Computed values

amorphous silver-antimony-selenium (5 at.% Ag, 6 at.% Sb and 89 at.% Se) was studied in r2SCAN+rVV10 (remark: a learned potential made the glass), where its volumetric mass density equals 4.689 g/cc, its elastic modulus equals 15.8 GPa, its mean coordination number (MCN) equals 2.32, its average bond distance equals 2.467 Å and its formation energy E_f equals 0.0576 eV per atom.
amorphous Si25Al10.9Ca4.4O37.6N22.1 was studied in r²SCAN (remark: a learned potential made the glass), where its low-frequency dielectric constant equals 8.17.
Within r²SCAN, amorphous Hf19.5Ta10.5Al1.9O68.1 (remark: a learned potential made the glass) is found to have a low-frequency dielectric constant of 17.6.
amorphous Si/Y-doped HfO2 (13 cation % Si and 5 cation % Y) was studied in r2SCAN+rVV10 (remark: a learned potential made the glass), where its volumetric mass density equals 8.315 g/cc, its elastic modulus equals 135 GPa, its mean coordination of the cations equals 6.03, its average bond distance equals 2.072 Å and its formation energy E_f equals -3.63 eV per atom.
amorphous Hf25.7Al10.7Zr1.9O42.6N19.1 was studied in r2SCAN with HSE06's shift (remark: a learned potential made the glass), where its calculated Tauc optical gap equals 3.95 eV and its refractive index at a wavelength of 633 nm equals 2.211.
Within r²SCAN, amorphous Hf20.6Si5.2Al4.5La4.5O65.2 (remark: a learned potential made the glass) is found to have a low-frequency dielectric constant of 15.6.
Within r2SCAN with HSE06's shift, amorphous Al20.8La7.5Y7.1Hf3.9O60.8 (remark: a learned potential made the glass) is found to have a calculated Tauc optical gap of 5.81 eV and a refractive index at a wavelength of 633 nm of 1.861.
amorphous Co36Fe34B20Ti10 was studied in r²SCAN (remark: a learned potential made the glass), where its volumetric mass density equals 7.388 g/cc, its mean coordination number (MCN) equals 12.1, its average bond distance equals 2.469 Å and its formation energy E_f equals -0.0608 eV per atom.
amorphous Si-doped In2O3 (22 cation % Si) was studied in r2SCAN with HSE06's shift (remark: a learned potential made the glass), where its refractive index at a wavelength of 633 nm equals 1.982.
Within r2SCAN+rVV10, amorphous tin-arsenic-tellurium-selenium (6 at.% Sn, 30 at.% As, 16 at.% Te and 48 at.% Se) (remark: a learned potential made the glass) is found to have a volumetric mass density of 4.799 g/cc, an elastic modulus of 16.0 GPa, a mean coordination number (MCN) of 2.46, an average bond distance of 2.529 Å and a formation energy E_f of -0.0404 eV per atom.
amorphous Ti65Sr28Y7 oxide was studied in r2SCAN+rVV10 (remark: a learned potential made the glass), where its volumetric mass density equals 4.125 g/cc, its elastic modulus equals 89.0 GPa, its mean coordination of the cations equals 6.03, its average bond distance equals 2.196 Å and its formation energy E_f equals -3.41 eV per atom.
Within r2SCAN+rVV10, amorphous Zr15.1Hf10.4Si7Sr6.2O41.7N19.6 (remark: a learned potential made the glass) is found to have a volumetric mass density of 5.979 g/cc, an elastic modulus of 117 GPa, a mean coordination of the cations of 5.72, an average bond distance of 2.171 Å and a formation energy E_f of -2.84 eV per atom.
Within r2SCAN+rVV10, amorphous Zn17.7Sn12.2W7O63.1 (remark: a learned potential made the glass) is found to have a volumetric mass density of 6.430 g/cc, an elastic modulus of 89.2 GPa, a mean coordination of the cations of 5.09, an average bond distance of 1.993 Å and a formation energy E_f of -1.83 eV per atom.
Within r2SCAN with HSE06's shift, amorphous Bi21.5W11.6O66.9 (remark: a learned potential made the glass) is found to have a calculated Tauc optical gap of 3.46 eV and a refractive index at a wavelength of 633 nm of 2.111.
amorphous Si-doped In2O3 (7 cation % Si) was studied in r²SCAN (remark: a learned potential made the glass), where its low-frequency dielectric constant equals 14.6.
amorphous Zn18.1Ga16.9Sn7.2O57.8 was studied in r2SCAN with HSE06's shift (remark: a learned potential made the glass), where its refractive index at a wavelength of 633 nm equals 1.964.
Within r²SCAN, amorphous Zr20.3Hf14.4Sc4.3O31.1N29.9 (remark: a learned potential made the glass) is found to have a low-frequency dielectric constant of 26.4.
Within r²SCAN, amorphous nickel-iron-zirconium-boron (40 at.% Ni, 29 at.% Fe, 15 at.% Zr and 16 at.% B) (remark: a learned potential made the glass) is found to have a volumetric mass density of 7.696 g/cc, a mean coordination number (MCN) of 11.9, an average bond distance of 2.545 Å and a formation energy E_f of -0.144 eV per atom.
amorphous Ta18.7Hf6Ti5.4O69.8 was studied in r2SCAN with HSE06's shift (remark: a learned potential made the glass), where its calculated Tauc optical gap equals 4.48 eV and its refractive index at a wavelength of 633 nm equals 2.135.
Within r²SCAN, amorphous germanium-tellurium (27 at.% Ge and 73 at.% Te) (remark: a learned potential made the glass) is found to have a low-frequency dielectric constant of 26.3.
amorphous Zr13.4La11.3Al9.1Nb2.5O63.7 was studied in r2SCAN+rVV10 (remark: a learned potential made the glass), where its volumetric mass density equals 5.262 g/cc, its elastic modulus equals 117 GPa, its mean coordination of the cations equals 6.15, its average bond distance equals 2.202 Å and its formation energy E_f equals -3.55 eV per atom.
amorphous Zr21.9Nb9.8O68.3 was studied in r²SCAN (remark: a learned potential made the glass), where its low-frequency dielectric constant equals 24.8.
amorphous Y25.1Zr12.9O58.9N3.1 was studied in r2SCAN with HSE06's shift (remark: a learned potential made the glass), where its calculated Tauc optical gap equals 4.15 eV and its refractive index at a wavelength of 633 nm equals 2.083.
amorphous ITZO (Zn:In:Sn = 60:35:5) was studied in r2SCAN with HSE06's shift (remark: a learned potential made the glass), where its refractive index at a wavelength of 633 nm equals 2.154.
Ti0.38Hf0.33La0.29O1.855 glass was studied in r2SCAN+rVV10 (remark: a learned potential made the glass), where its volumetric mass density equals 6.482 g/cc, its elastic modulus equals 109 GPa, its mean coordination of the cations equals 6.35, its average bond distance equals 2.191 Å and its formation energy E_f equals -3.63 eV per atom.
Within r2SCAN with HSE06's shift, amorphous Mg/Zr-doped SiO2 (16 cation % Mg and 5 cation % Zr) (remark: a learned potential made the glass) is found to have a calculated Tauc optical gap of 6.25 eV and a refractive index at a wavelength of 633 nm of 1.526.
amorphous Al21Sr15.5Si5.5O58 was studied in r²SCAN (remark: a learned potential made the glass), where its energy of formation equals -3.178 eV per atom.
amorphous Si27.1Al10.5O47.4N15 was studied in r2SCAN+rVV10 (remark: a learned potential made the glass), where its volumetric mass density equals 2.642 g/cc, its elastic modulus equals 118 GPa, its mean coordination of the cations equals 4.09, its average bond distance equals 1.704 Å and its formation energy E_f equals -2.48 eV per atom.
Within r2SCAN+rVV10, amorphous Zr23.6Sr7.7La5.5O63.2 (remark: a learned potential made the glass) is found to have a volumetric mass density of 5.298 g/cc, an elastic modulus of 102 GPa, a mean coordination of the cations of 6.38, an average bond distance of 2.283 Å and a formation energy E_f of -3.62 eV per atom.
Within r2SCAN with HSE06's shift, amorphous germanium-selenium (18 at.% Ge and 82 at.% Se) (remark: a learned potential made the glass) is found to have a refractive index at a wavelength of 1550 nm of 2.509.
amorphous Ni61Si39 was studied in r²SCAN (remark: a learned potential made the glass), where its volumetric mass density equals 6.900 g/cc, its mean coordination number (MCN) equals 11.5, its average bond distance equals 2.480 Å and its formation energy E_f equals -0.407 eV per atom.
amorphous Ga18.3Al11Zn7.3Si4.1O59.3 was studied in r2SCAN+rVV10 (remark: a learned potential made the glass), where its volumetric mass density equals 4.342 g/cc, its elastic modulus equals 108 GPa, its mean coordination of the cations equals 4.40, its average bond distance equals 1.858 Å and its formation energy E_f equals -2.38 eV per atom.